## gaseous Rh(EtCp)⁺, cation of: (ethylcyclopentadienyl)rhodium
ωB97M-V//ωB97X-D3(BJ) results
ground-state 2S + 1 value: 2

## gaseous RhHCl2, name: dichlorohydridorhodium
ωB97M-V//ωB97X-D3(BJ) results
remark: a ground state's spin is unsure
ground-state 2S + 1 value: 3

## gaseous CaH⁻, anion of: calcium monohydride
ωB97M-V//ωB97X-D3(BJ) results
ground-state 2S + 1 value: 1

## gaseous TeI3⁺, cation of: tellurium triiodide
ωB97M-V//ωB97X-D3(BJ) results
ground-state 2S + 1 value: 1

## gaseous MoSCl2⁺, cation of: dichlorosulfidomolybdenum
ωB97M-V//ωB97X-D3(BJ) results
ground-state 2S + 1 value: 2

## gaseous RuO2(OH), name: hydroxodioxoruthenium
ωB97M-V//ωB97X-D3(BJ) results
ground-state 2S + 1 value: 2

## gaseous MoF(OH)4
ωB97M-V//PBE0-D3(BJ) results
spin multiplicity of the lowest-energy spin state: 2

## gaseous Mo(NtBu)Cl2⁺, cation of: (tert-butylimido)dichloromolybdenum
ωB97M-V//ωB97X-D3(BJ) results
ground-state 2S + 1 value: 2

## gaseous Ir(NMe2)⁻, anion of: (dimethylamido)iridium
ωB97M-V//ωB97X-D3(BJ) results
ground-state 2S + 1 value: 2

## gaseous FeI(CO)2⁺, cation of: dicarbonyliodoiron
ωB97M-V//ωB97X-D3(BJ) results
ground-state 2S + 1 value: 5

## gaseous InMe(OH)⁻, anion of: hydroxo(methyl)indium
ωB97M-V//ωB97X-D3(BJ) results
ground-state 2S + 1 value: 1

## gaseous SiF2(NEt2)⁺, cation of: (diethylamido)difluorosilicon
ωB97M-V//ωB97X-D3(BJ) results
ground-state 2S + 1 value: 1